{"formula": "an O vacancy near the interface of amorphous Y2O3 on amorphous SiO2", "case": "0.2 Å into the amorphous SiO2 from interface 1, at a site bonded to 2 Si + 1 Y", "xc": "HISS", "remark": "one site in one model; a metastable level in HSE06; the same calculation in HSE06 missed its lab check", "transition level above valence band of amorphous Y2O3 (+1/0) [eV]": 1.01}